Calculated properties

Al$_4$CuNi$_3$ in #123, lithium dopant on a nickel site (site 2 of 3), 1/12 substitution by PBEsol => electronic density of states near the Fermi level (within about 0.4 eV) 0.308 states/eV per atom
ordered Ta$_{0.5}$Nb$_{0.5}$Al$_5$ in #149 by LDA (remark: doubtful) => electronic density of states near the Fermi level (within about 0.4 eV) 0.492 states/eV per atom
L12 MnNi$_3$, aluminum dopant on a nickel site, x_Al = 16.7% by PBE => electronic density of states near the Fermi level (within about 0.4 eV) 0.628 states/eV per atom, spin polarization near E$_F$ 4.10 %, net spin magnetization integrated over the cell 9.171 Bohr magnetons, largest single-site spin moment (m$_{max}$) 3.216 Bohr magnetons
MoNbS$_4$ in #8, bismuth dopant on a sulfur site (site 1 of 4), 1/24 substitution by r²SCAN+rVV10 => electronic density of states near the Fermi level (within about 0.4 eV) 0.376 states/eV per atom
RuRh2Co3 in P3m1, Ni substituting for Co (next to 9 Co and 3 Ru), 16.7% Ni by LDA => electronic density of states near the Fermi level (within about 0.4 eV) 1.556 states/eV per atom, spin polarization near E$_F$ -6.93 %, net spin magnetization integrated over the cell 5.332 Bohr magnetons, largest single-site spin moment (m$_{max}$) 1.785 Bohr magnetons
Al$_6$CoNi$_2$Ru$_3$ in #164, neutral ruthenium vacancy defect (site 2 of 2), simulation box of 36 atoms by PBEsol => electronic density of states near the Fermi level (within about 0.4 eV) 0.298 states/eV per atom
AgAl in #59, neutral hydrogen interstitial defect, biaxially strained by -1.2% in the (010) plane, cell of 32 atoms by r2SCAN => electronic density of states near the Fermi level (within about 0.4 eV) 0.252 states/eV per atom
CoGeTi in #189 by r2SCAN => electronic density of states near the Fermi level (within about 0.4 eV) 0.629 states/eV per atom, spin polarization near E$_F$ 9.16 %, largest single-site spin moment (m$_{max}$) 0.482 Bohr magnetons
B$_8$HfNbTaTi in #47 by PBE => electronic density of states near the Fermi level (within about 0.4 eV) 0.251 states/eV per atom
AuInTe$_2$ in #156, cadmium dopant on an indium site, 1/9 substitution by vdW-DF2 => electronic density of states near the Fermi level (within about 0.4 eV) 0.192 states/eV per atom
Cu$_4$Ti$_3$W in #107 by PBE => electronic density of states near the Fermi level (within about 0.4 eV) 0.712 states/eV per atom, TiCu–WCu mixing energy (P4/nmm endmembers as reference) -1.496 meV atom⁻¹
Al$_6$Cu$_3$IrRu$_4$ in #38, tin dopant on an aluminum site (site 2 of 6), x_Sn = 16.7% by r2SCAN => electronic density of states near the Fermi level (within about 0.4 eV) 0.487 states/eV per atom
Ge$_2$Ni$_5$Pt$_3$Si$_2$ in #156, zinc dopant on a platinum site (next to 3 Ge, 3 Ni, 3 Pt and 1 Si), x_Zn = 16.7% by rSCAN => electronic density of states near the Fermi level (within about 0.4 eV) 0.370 states/eV per atom
Si$_2$TaTi in #187, neutral tantalum vacancy defect, simulation box of 36 atoms by optB88-vdW => electronic density of states near the Fermi level (within about 0.4 eV) 0.554 states/eV per atom
MoGeSi in Cmcm by WC => electronic density of states near the Fermi level (within about 0.4 eV) 0.197 states/eV per atom
ordered Ta$_{0.5}$Nb$_{0.5}$N in #25, oxygen dopant on a nitrogen site (next to 4 Nb and 2 Ta), 1/16 substitution by PW91 (remark: doubtful: the average over energy may be far from the value at the Fermi level itself, and can even change the other way) => electronic density of states near the Fermi level (within about 0.4 eV) 0.082 states/eV per atom
Co$_3$GeNiSi$_3$ in #6 by LDA => electronic density of states near the Fermi level (within about 0.4 eV) 0.439 states/eV per atom
AlB2-type HfB2 in P6/mmm, C substituting for B, 1 in 16 by r2SCAN => electronic density of states near the Fermi level (within about 0.4 eV) 0.132 states/eV per atom
Ge$_3$SiSn$_2$ in #156 by r2SCAN => electronic density of states near the Fermi level (within about 0.4 eV) 0.055 states/eV per atom
NbWS2Se2 in P3m1, Bi substituting for W, 1 in 4 by LDA => electronic density of states near the Fermi level (within about 0.4 eV) 0.540 states/eV per atom
CuNi$_2$ in #164 by PBE => electronic density of states near the Fermi level (within about 0.4 eV) 1.209 states/eV per atom, spin polarization near E$_F$ -56.91 %, largest single-site spin moment (m$_{max}$) 0.551 Bohr magnetons
ordered Ga$_{0.25}$Al$_{0.75}$As in #164, germanium dopant on an aluminum site (site 2 of 2), 1/12 substitution by r2SCAN => electronic density of states near the Fermi level (within about 0.4 eV) 0.274 states/eV per atom
SiTa in #225 by optB88-vdW => electronic density of states near the Fermi level (within about 0.4 eV) 0.598 states/eV per atom
S$_2$SeSn$_2$Te in #156 by r²SCAN+rVV10 => electronic density of states near the Fermi level (within about 0.4 eV) 0.220 states/eV per atom